HSE06 gives Ga substituting for Al in Pt5AlSi (space group P4/mmm) (1 in 4) an energy of substitution of 1.1 eV.
LDA predicts that Pb at the Ga position in GaAl₂Sb₃ (space group P2, no. 3) (1 in every 4 substituted) (remark: doubtful: it includes the strain energy of another functional's geometry) has an energy of substitution of 1.1 eV.
r2SCAN+rVV10 gives In at the Zr position (6-fold site) in hexagonal ZrO (1 in every 18 substituted) an energy of substitution of 4.2 eV.
MACE-MPA-0 (machine-learned potential) predicts that Si at the Pt position (site 2 of 2) in D024 TiPt₃ (space group P6₃/mmc, no. 194) (1 in every 24 substituted) has an energy of substitution of 0.4 eV.
BEEF-vdW gives In at the Ti position (site 1 of 6) in Ti₅O₉ (space group P1̄, no. 2) (1 in every 10 substituted) (remark: doubtful: it includes the strain energy of another functional's geometry) an energy of substitution of 3.9 eV.
r2SCAN+D3(BJ) predicts that K at the Bi position in rhombohedral Bi₂Se₃ (1 in every 14 substituted) has an energy of substitution of 0.1 eV.
r2SCAN predicts that S at the O position (site 3 of 7) in ordered Ge₀.₂Si₀.₈O₂ (space group Cm, no. 8) (1 in every 20 substituted) has an energy of substitution of 3.5 eV.
PBEsol gives Sn at the Ge position in Sc₄Ge₂O (space group I4/mmm, no. 139) (1 in every 10 substituted) an energy of substitution of 0.3 eV.
r2SCAN gives Al at the In position (next to 2 As and 2 P) in In₂Ga₅P₆As (space group P1, no. 1) (1 in every 4 substituted) an energy of substitution of -0.8 eV.
r2SCAN+D3(BJ)-ATM gives Na at the Sr position (10-fold site) in Sr₃TiO₅ (space group I4/mcm, no. 140) (1 in every 12 substituted) an energy of substitution of 4.2 eV.
MS-B86bl predicts that As at the Te position (site 2 of 3) in Cd₄HgSe₂Te₃ (space group Cm, no. 8) (1 in every 9 substituted) (remark: doubtful: it includes the strain energy of another functional's geometry) has an energy of substitution of 1.0 eV.
r2SCAN predicts that Al substituting for Co (site 2 of 3) in Ti2Co3Sn2 (space group R3m) (1 in 12) has an energy of substitution of 0.9 eV.
PBEsol gives Ag substituting for Pt in Rh2Pt (space group P-3m1) (1 in 9) an energy of substitution of 0.8 eV.
r2SCAN predicts that Hg substituting for In (next to 4 Ga and 8 In) in In6GaBi (space group P4/mmm) (1 in 24) (remark: doubtful) has an energy of substitution of -0.1 eV.
LDA gives Ir substituting for Si in Si2N2O (space group Cmc21) (1 in 24) (remark: doubtful: it includes the strain energy of another functional's geometry) an energy of substitution of 8.6 eV.
HSE06 gives Pb substituting for Sb in SrZn3Sb3 (space group R-3) (1 in 12) (remark: doubtful: it includes the strain energy of another functional's geometry) an energy of substitution of 1.0 eV.
HSE06 predicts that Hg at the Au position in fischesserite Ag₃AuSe₂ (1 in every 4 substituted) (remark: doubtful: it includes the strain energy of another functional's geometry) has an energy of substitution of 1.0 eV.
PET-MAD-S 1.6 (machine-learned potential) predicts that S substituting for Se (4-fold site) in Co4GaSe8 (space group I-4m2) (1 in 16) has an energy of substitution of -0.3 eV.
r2SCAN predicts that C at the N position (5-fold site) in Mg₃N₂ (space group P6₃/mmc, no. 194) (1 in every 28 substituted) has an energy of substitution of 4.6 eV.
PBEsol gives Te at the Ta position in M'-GdTaO₄ (1 in every 4 substituted) an energy of substitution of 7.3 eV.
optB88-vdW predicts that Sn at the As position (next to 1 As and 5 In) in ordered In₀.₅Ga₀.₅As (space group Amm2, no. 38) (1 in every 24 substituted) (remark: doubtful: it includes the strain energy of another functional's geometry) has an energy of substitution of 0.4 eV.
r2SCAN+SOC gives Zr at the Ti position (14-fold site) in Ti₅Si₄ (space group P4₁2₁2, no. 92) (1 in every 20 substituted) (remark: doubtful: it includes the strain energy of another functional's geometry) an energy of substitution of 0.5 eV.
HSE06 predicts that Ti substituting for Sn in chalcopyrite ZnSnAs2 (space group I-42d) (1 in 8) has an energy of substitution of -0.3 eV.
HSE06 predicts that Co at the Ni position in NiSeS (space group P2₁3, no. 198) (1 in every 8 substituted) (remark: doubtful: it includes the strain energy of another functional's geometry) has an energy of substitution of -0.2 eV.